Relaxed structures from a DFT study of a free-standing (110) film of 8 cation layers cut from monoclinic (P21/c) Hf0.5Zr0.5O2; Hf and Zr in alternate planes, with 1 HF taken up on each face per 38 Å² cell

They can include metastable forms, forms that only their symmetry keeps from distorting, and reference structures, such as a clean host or a free molecule. Many lattices were held, and may come from another functional. Learned potentials proposed many of the starting structures, and made any amorphous part.

A film (2 F, 2 H, 8 Hf, 32 O and 8 Zr atoms), relaxed in r2SCAN+rVV10:
52
Lattice="5.2694 0 0 -0.8172 7.2492 0 0 0 30.3" pbc="T T F"
F 4.328 4.249 7.006
H 1.808 6.045 7.904
O 0.561 1.957 8.723
O 3.312 2.044 8.699
O 2.039 6.493 8.721
Zr 4.637 3.691 8.839
Hf 4.575 0.435 9.219
O -0.598 5.851 9.229
O 1.127 4.099 9.957
Zr 1.997 2.256 10.275
Hf 1.039 6.034 10.566
O 3.706 3.525 10.683
O 3.304 0.456 10.845
O 0.674 0.557 10.835
O -0.278 5.513 12.24
O 2.338 5.575 12.225
O 1.93 2.687 12.363
Zr 4.579 0.042 12.536
Hf 3.668 3.858 12.675
O 4.557 2.039 13.006
O 1.097 0.322 13.681
Zr 1.116 5.727 14.001
Hf 1.058 2.314 14.171
O 2.918 6.889 14.334
O -0.175 4.074 14.392
O 2.458 4.007 14.468
O 2.348 1.836 15.829
O 4.979 1.777 15.896
O 1.093 6.22 16.001
Zr 3.743 3.558 16.136
Hf 3.68 0.141 16.314
O 3.731 5.561 16.633
O 0.279 3.85 17.291
Zr 1.128 2.013 17.63
Hf 0.218 5.829 17.783
O 5.081 0.34 18.049
O 2.906 3.167 17.969
O 2.465 0.265 18.081
O 4.129 5.294 19.468
O 1.495 5.378 19.464
O 1.109 2.353 19.627
Zr 2.944 7.083 19.742
Hf 2.795 3.616 20.029
O 3.678 1.781 20.351
O 0.182 0.049 21.053
Zr 0.229 5.422 21.122
Hf 0.149 2.182 21.448
O 1.488 3.788 21.618
O 4.228 3.896 21.574
O 2.003 6.586 21.623
H 2.266 7.018 22.44
F 0.318 1.632 23.294

A film (2 F, 2 H, 8 Hf, 32 O and 8 Zr atoms), relaxed in r2SCAN+rVV10:
52
Lattice="5.2694 0 0 -0.8172 7.2492 0 0 0 30.3" pbc="T T F"
F 4.359 4.244 7
H 1.812 6.048 7.904
O 0.574 1.951 8.723
O 3.325 2.039 8.698
O 2.051 6.489 8.724
Zr 4.652 3.685 8.836
Hf 4.587 0.43 9.222
O -0.585 5.846 9.229
O 1.137 4.094 9.959
Zr 2.009 2.25 10.275
Hf 1.049 6.03 10.568
O 3.717 3.522 10.679
O 3.316 0.451 10.848
O 0.685 0.552 10.836
O -0.265 5.51 12.241
O 2.352 5.573 12.229
O 1.941 2.683 12.36
Zr 4.59 0.037 12.543
Hf 3.68 3.854 12.667
O 4.569 2.036 13.005
O 1.114 0.321 13.675
Zr 1.132 5.729 14.006
Hf 1.068 2.308 14.171
O 2.935 6.887 14.346
O -0.164 4.073 14.389
O 2.469 3.997 14.463
O 2.344 1.83 15.847
O 4.984 1.772 15.878
O 1.1 6.223 16
Zr 3.762 3.549 16.108
Hf 3.687 0.137 16.34
O 3.725 5.542 16.635
O 0.301 3.836 17.265
Zr 1.119 1.999 17.637
Hf 0.212 5.825 17.776
O 5.094 0.355 18.022
O 2.97 3.111 17.964
O 2.45 0.246 18.116
O 1.482 5.256 19.404
O 4.134 5.322 19.453
O 1.134 2.464 19.669
Zr 2.864 7.029 19.831
Hf 2.92 3.619 19.938
O 3.698 1.782 20.348
O 0.18 0.054 21.049
Zr 0.304 5.526 21.105
Hf 0.168 2.104 21.424
O 4.36 3.88 21.541
O 1.966 6.544 21.524
O 1.675 3.739 21.746
H 2.215 3.824 22.541
F 0.485 1.773 23.3
